Calculated properties

hydroxylated monoclinic HfO2(-111) surface with terminal and bridging OH densities of 2.3 and 2.3 nm⁻², respectively, reaction O-H* + Mn(iPr-amd)2 → O-Mn(iPr-amd)* + HiPr-amd (first ligand exchange; iPr-amd = N,N'-diisopropylacetamidinato), 1.31 nm² cell
functional: r2SCAN+rVV10
remark: crowded by its periodic images
zero-point energy correction to the activation energy from the adsorbed state: -0.11 eV
zero-point energy correction to the transition-state energy relative to the separated reactants: -0.11 eV

α-cristobalite SiO2(101) with 4.9 single silanols per nm², reaction O-InMe(dmp)* + H2O → O-In(OH)(dmp)* + CH4 (co-reactant's ligand exchange; following O-H* + InMe2(dmp) → O-InMe(dmp)* + CH4; the grafted In is bonded to one O of the surface; dmp = 3-dimethylaminopropyl), 1.63 nm² cell
functional: rev-vdW-DF2//r2SCAN+rVV10
remark: r2SCAN+rVV10 missed its lab check on barriers
energy barrier relative to the adsorbed reactants: 1.23 eV
saddle-point energy relative to the reactant asymptote: 0.57 eV
ΔE‡_rev (adsorbed products → TS): 1.43 eV